Computed values

MnVO4(100) slab [Pmn21, No. 31], 5.7-Å-thick slab
functional: GGA-PBE
mean nearest-neighbour (NN) spacing: 1.736 Å
film thickness measured between the outermost atomic centers: 6.196 Å
closest atom–atom distance: 1.595 Å

HgZnTe2(11-20) slab [R3m, No. 160], 8.8-Å-thick slab
functional: DFT-LDA
mean nearest-neighbour (NN) spacing: 2.620 Å
film thickness measured between the outermost atomic centers: 7.440 Å
closest atom–atom distance: 2.561 Å

Mn2Fe3(001) slab [Immm, No. 71], 12.5-Å-thick slab
functional: GGA-PBE
remark: doubtful
mean nearest-neighbour (NN) spacing: 2.418 Å
film thickness measured between the outermost atomic centers: 11.05 Å
closest atom–atom distance: 2.357 Å

MgCd3(111) slab [Pm-3m, No. 221], 10.3-Å-thick slab
functional: GGA-PBE
mean nearest-neighbour (NN) spacing: 3.143 Å
film thickness measured between the outermost atomic centers: 8.053 Å
closest atom–atom distance: 3.139 Å

CrNbSe4 [Pmn21], sheet, 1 layer
functional: rev-vdW-DF2
mean nearest-neighbour (NN) spacing: 2.513 Å
distance between the outermost atomic planes: 3.263 Å
lattice parameter a: 3.462 Å
unit-cell parameter b: 5.890 Å

RuIr [C2/m], (100) surface, 8.8 Å film
functional: GGA-PBEsol
mean nearest-neighbour (NN) spacing: 2.629 Å
film thickness measured between the outermost atomic centers: 6.465 Å
closest atom–atom distance: 2.625 Å

CaAg, (001) slab, ~14 Å thick, outermost Ag replaced by Ga
functional: GGA-PBEsol
mean nearest-neighbour (NN) spacing: 2.912 Å
distance between the outermost atomic planes: 11.52 Å
shortest interatomic distance between a substituted site and the remainder of the film: 2.638 Å

TiNbO4(100) slab [Cmmm, No. 65], 9.9-Å-thick slab
functional: GGA-PBEsol
mean nearest-neighbour (NN) spacing: 1.917 Å
film thickness measured between the outermost atomic centers: 9.118 Å
closest atom–atom distance: 1.817 Å